vdW-DF3-opt2 gives xenotime TbPO₄ a c33 of 364 GPa, a c44 of 72.0 GPa and a c66 of 15.5 GPa.

revTPSS gives scheelite-type HfGeO₄ a calculated Eg of 4.3 eV.

vdW-DF-cx predicts that Li3NiCoMnO6 [C2] has a V/N of 8 Å³ per atom.

DFT (PBEsol) gives Ba2TbNbO6 [I4/m] an ion-clamped dielectric constant of 4.92.